Calculations on Cu3BrF4 (space group C2/c) with HSE06 yield a calculated minimum direct energy gap of 0.29 eV.

With r2SCAN+rVV10, we obtain for yttrium manganese chloride (Y7MnCl12) (space group R-3) a ΔE_f of -2.14 eV per atom.

Calculations on lithium lead iodide (Li2PbI4) (space group C2/m) with r2SCAN+rVV10 shifted to the HSE06 gap yield a direct-transition absorption onset at α = 1 × 10⁴ cm⁻¹ of 3.31 eV, a calculated E_onset − E_g of 0.19 eV, a direct-transition absorption onset at α = 10 × 10⁴ cm⁻¹ of 3.75 eV, a coefficient of direct absorption for 589 nm light of 0.00 per μm and an ideal PCE at 0.5 μm absorber thickness (direct transitions only) of 2.3 %.

Calculations on CaYRh2As2 (space group P-3m1) with r2SCAN yield a ΔE_f of -1.06 eV per atom.

Calculations on manganese indium aluminum fluoride (MnInAlF6) (space group P312) with r2SCAN+U yield a volume of 16.0 A^3/atom.

Calculations on Ca2AlMoO6 (space group P21/c) with r2SCAN+U yield a conduction-band density-of-states effective mass of 2.9 m_e, an effective density of states in the conduction band at 300 K of 1.2e+20 cm^-3, a CB1–CB2 separation within the CBM spin channel of 0.00 eV, a spin splitting between the conduction band edges of 0.58 eV, a hole effective mass of 4.9 m_e and a DOS effective mass m*_DOS (holes) of 6.4 m_e.

Calculations on calcium nickel antimonide (CaNi2Sb2) (space group C2/m) with HSE06 yield a calculated SOC-corrected band gap of 0.00 eV.

With r2SCAN + SOC, we obtain for Rb2Ag2ThSe4 (space group C2/m) a r2SCAN band gap with spin-orbit coupling of 1.54 eV.

With r2SCAN+rVV10, we obtain for TiTeS (space group P3m1) a Re ε_r at 633 nm wavelength of 5.9 and an Im(ε) at 633 nm of 8.7.

Calculations on Y2Bi2O7 (space group P21) with r2SCAN yield a mean Bader effective charge Q_B of Y of 2.26 e, a mean Bader effective charge Q_B of Bi of 2.24 e and a mean Bader effective charge Q_B of O of -1.29 e.

Calculations on intermetallic VCrNi14 (space group P4/mmm) with r2SCAN yield an average Bader volume of V of 9.0 Å3, an average Bader volume of Cr of 9.5 Å3 and an average Bader volume of Ni of 10.9 Å3.

Calculations on the Mössbauer signal from 99Ru nuclei in yttrium ruthenium telluride (Y6RuTe2) (space group P-62m) with r2SCAN+rVV10 yield a δ_IS (Ru, rel. to Ru metal) of 0.19 mm/s, a quadrupole coupling eQV_zz at the Ru site of 0.71 mm/s, a V_zz at the Ru nucleus of 9.21 ×10²¹ V/m² and a Ru-site field-gradient asymmetry parameter of 0.00.